DFT results

crystal; space group; case; theory; remark; result
W; Im-3m; random substitution of tungsten by tantalum, 6.0 defects per 100 lattice sites, static lattice, directionally averaged; PBEsol + Kubo-Greenwood; "the extrapolation to zero broadening is over 20% unsure; spin-orbit coupling, which is left out, would probably raise it"; "residual electrical resistivity 1.8 micro-ohm cm; specific residual resistivity of the defects ρ_0/c 0.30 μΩ cm per % of sites"
NiAl; Pm-3m; random substitution of aluminum by phosphorus, 11.8 defects per 100 lattice sites, i.e. 24% of the Al sublattice, static lattice, directionally averaged; r2SCAN + Kubo-Greenwood on PBEsol geometries; "many defects may have changed form on relaxing; not fully relaxed"; "residual electrical resistivity 68.3 micro-ohm cm; specific residual resistivity of the defects ρ_0/c 5.8 μΩ cm per % of sites"
TiN; Fm-3m; random substitution of titanium by molybdenum, 2.9 defects per 100 lattice sites, i.e. 6% of the Ti sublattice, static lattice, directionally averaged; PBEsol + Kubo-Greenwood; -; "residual electrical resistivity 18.2 micro-ohm cm; specific residual resistivity of the defects ρ_0/c 6.3 μΩ cm per % of sites"
amorphous solid Ru50Ta50; -; melt-quenched, static structure; r2SCAN + Kubo-Greenwood on PBEsol geometries; "this method missed its lab check on glasses; a learned potential made the glass"; residual electrical resistivity 151 micro-ohm cm
Cu; Fm-3m; random substitution of copper by zirconium, 5.8 defects per 100 lattice sites, static lattice, directionally averaged; LDA + Kubo-Greenwood on PBEsol geometries; -; "residual electrical resistivity 67.2 micro-ohm cm; specific residual resistivity of the defects ρ_0/c 12 μΩ cm per % of sites"
ZrN; Fm-3m; random substitution of nitrogen by fluorine, 12.0 defects per 100 lattice sites, i.e. 24% of the N sublattice, static lattice, directionally averaged; PBEsol + Kubo-Greenwood; many defects may have changed form on relaxing; "residual electrical resistivity 123 micro-ohm cm; specific residual resistivity of the defects ρ_0/c 10 μΩ cm per % of sites"
Ta; Im-3m; F atoms dispersed at random in the lattice interstices, 3.0 defects per 100 lattice sites, static lattice, directionally averaged; PBEsol + Kubo-Greenwood; not checked against measurements; "residual electrical resistivity 16.9 micro-ohm cm; specific residual resistivity of the defects ρ_0/c 5.6 μΩ cm per % of sites"
CuAl2; I4/mcm; random substitution of aluminum by gallium, 6.2 defects per 100 lattice sites, i.e. 9% of the Al sublattice, static lattice, directionally averaged; LDA + Kubo-Greenwood on PBEsol geometries; "the extrapolation to zero broadening is over 20% unsure; may be somewhat high, as the method gives the perfect crystal a resistivity too"; "residual electrical resistivity 2.0 micro-ohm cm; specific residual resistivity of the defects ρ_0/c 0.32 μΩ cm per % of sites"
VSi2; P6222; randomly placed interstitial O atoms, 3.2 per 100 lattice sites, begun with parallel moments, atoms at rest, averaged over directions, two spin channels in parallel; LDA + Kubo-Greenwood on PBEsol geometries; "not checked against measurements; spin mixing could raise it; the host has few or slow carriers, so it may be off severalfold; the interstitials may not be on their most stable site; another site could change it twofold or more"; "residual electrical resistivity 136 micro-ohm cm; specific residual resistivity of the defects ρ_0/c 43 μΩ cm per % of sites"
Ta2N; P-3m1; random substitution of nitrogen by oxygen, 6.1 defects per 100 lattice sites, i.e. 18% of the N sublattice, static lattice, directionally averaged; r2SCAN + Kubo-Greenwood on PBEsol geometries; -; "residual electrical resistivity 20.8 micro-ohm cm; specific residual resistivity of the defects ρ_0/c 3.4 μΩ cm per % of sites"
Al3Sc; Pm-3m; randomly placed Re atoms on Al sites, 2.9 per 100 lattice sites, or 4% of the Al sites, atoms at rest, averaged over directions; PBEsol + Kubo-Greenwood; -; "residual electrical resistivity 71.8 micro-ohm cm; specific residual resistivity of the defects ρ_0/c 25 μΩ cm per % of sites"
CoSi2; Fm-3m; random substitution of cobalt by nickel, 5.8 defects per 100 lattice sites, i.e. 17% of the Co sublattice, static lattice, directionally averaged; LDA + Kubo-Greenwood on PBEsol geometries; the extrapolation to zero broadening is over 20% unsure; "residual electrical resistivity 3.5 micro-ohm cm; specific residual resistivity of the defects ρ_0/c 0.60 μΩ cm per % of sites"